HfZrCu2Ga2 [P-3m1], 1 + 1 superlattice; DFT-LDA; D(E) averaged from about 0.4 eV below to about 0.4 eV above EF 0.657 states/eV per atom
Pb₃In₃Ir₄ [P2/m], 1/1 SL; AM05; D(E) averaged from about 0.4 eV below to about 0.4 eV above EF 0.454 states/eV per atom
CdHgS2 [P4/mmm], 1 + 1 superlattice; r2SCAN+SOC; D(E) averaged from about 0.4 eV below to about 0.4 eV above EF 0.218 states/eV per atom
D03-ordered AlFe₃; TASK; D(E) averaged from about 0.4 eV below to about 0.4 eV above EF 0.677 states/eV per atom; spin polarisation in the vicinity of the Fermi level -57.20 %; largest on-site spin moment 2.608 μB [experimental value: ordered moment 2.14 μB (for Fe, Fe I site)]
BaSr3In4P4 [I4mm]; HISS; D(E) averaged from about 0.4 eV below to about 0.4 eV above EF 0.165 states/eV per atom
CrV₄ [R3̄m]; r2SCAN meta-GGA; D(E) averaged from about 0.4 eV below to about 0.4 eV above EF 1.283 states/eV per atom
SnSiC [I-4m2]; HSE06 hybrid DFT; D(E) averaged from about 0.4 eV below to about 0.4 eV above EF 0.205 states/eV per atom
ZnMnZr₂ [P4/mmm]; MS1; D(E) averaged from about 0.4 eV below to about 0.4 eV above EF 0.652 states/eV per atom